First-principles data

C2H5 adsorbed on Ru(10-11) by rev-vdW-DF2 (remark: this method missed its lab check) → formation energy (against CH4(g) and H2(g)) 0.52 eV
fluorine interstitial in melt-quenched amorphous InGaZnO₄ (3 K/ps), site occupied as fluoride at defect charge -1, F sitting 2.01 and 2.44 Å from two Zn cations and 2.10 Å from one In, electron chemical potential at the CBM, ½F₂ reference state by HSE (remark: a learned potential made the glass; not checked against measurements; one site in one model) → formation energy (charge -1) -3.12 eV
Mo(cyclo[CCHCHCHCH])Cp adsorbed on Mo(110) by RPBE//rev-vdW-DF2 (remark: the same calculation in rev-vdW-DF2 missed its lab check) → formation energy (against Mo(s), CH4(g) and H2(g)) 11.54 eV